Simulation summary

## YAgS2 [C2/m]
HISS+SOC results
electron effective mass m*: 0.81 m_0

## TaNb11, (001) film, about 15 Å thick
DFT-HSE06 results
workfunction: 3.53 eV

## MgAsTe2Br [C2/m]
AM05 results
volume per atom: 30.4 A^3/atom

## CuAgAl2STe3 [P1]
DFT-PBEsol results
ΔEf: -0.39 eV atom⁻¹